DFT results

RPBE//r2SCAN+rVV10 run on clean Y2O3(111), bixbyite (D5_3) structure, reaction Y* + Al(C2H5)3(g) → [1 Al in Y's place]* + Y(C2H5)3(g) at a top Y atom (originally bonded to 5 O), in-plane supercell area: 1.94 nm2 (remark: not checked against measurements) finished: ΔE_rxn of the conversion = 3.01 eV